Computed values

formula & symmetry & method & calculated direct band gap [eV] & bandgap calculated with spin–orbit coupling (SOC) [eV] \\
\hline
orthorhombic AgPdGaO4 & Imma, No. 74 & HSE06 & 1.56 & 1.24 \\